Computed values

amorphous InGaZnO4 (cooled at 270 K/ps), Zn atom (neighbours O at 1.98, 2.07, 2.12 and 2.17 Å; H at 1.73 Å; nearest metal Zn at 2.78 Å; 1.73 Å from the defect) at interstitial H (charge -1; as H on metal; nearest metals Zn at 1.7 Å, In at 1.9 Å, Zn at 2.6 Å, Ga at 2.8 Å and Ga at 3.0 Å) by LAK on r2SCAN geometries (remark: such values missed their lab check; a learned potential made the glass; usually not the lowest form at this charge; the sign means little, as η is near 1) -> C_Q(⁶⁷Zn) -10.9 MHz, asymmetry η$_Q$ of the quadrupole coupling tensor 0.99